Cu3BeSe4 (I-42m), (102) surface, slab: large; r²SCAN; adsorption energy E_ads of O at the r2SCAN level 0.86 eV
(010) monoclinic BaWO4 surface (P2_1/c, #14); r²SCAN; surface energy 0.6 J m⁻²